First-principles data

| crystal | system | method | remark | shortest boron-iridium distance [Å] | Q_Bader of solute B [e] | segregation-induced normal expansion of the grain boundary, relative to the undecorated boundary [Å] |
|---|---|---|---|---|---|---|
| fcc Ir Σ5 (210)[001] symmetric tilt grain boundary with B segregant | interstitial site, solute coverage 6.05 atoms/nm² | r²SCAN | the solute changed the boundary's structure | 2.06 | 0.41 | 0.29 |